First-principles data

Crystal	Space group	Theory	Bulk elastic modulus [GPa]
Ba4SiI4	C2/m	PET-MAD-S 1.6 (machine-learned potential)	10
Nb10Pb7	P-31m	HSE06	118
Pb2LaTaO6	R-3	MACE-MPA-0 (machine-learned potential)	98
Y4AsSb2Se	P2/m	PBEsol	74
V5Co7	C2/m	PET-OMat-S (machine-learned potential)	205
Zr2AlO	P63/mmc	HSE06	153
Sn4TeS7	P3m1	MACE-MPA-0+D3(BJ) (machine-learned potential)	36
Ca3SeTe2	P-3m1	r2SCAN	43
YSc2GaN4	Cm	PET-OMat-S (machine-learned potential)	162
Ru4PdGa5	P4/mmm	PBEsol	211
TiTaFeCo	F-43m	PBEsol	214
BeCaO2	I-42d	r2SCAN	137